Calculated properties

Crystal & Case & Functional & Remark & Mean E_seg per solute from the lowest-energy site in bulk Cu, negative if bound [eV] \\
\hline
C at the asymmetric 52.2° grain boundary (3 -4 0)/(2 -11 10) (Σ75) in fcc Cu & putative ground state, 4.17 solutes/nm² & RPBE & not checked against measurements; the solute changed the boundary's structure; a lower structure may exist & -1.14 \\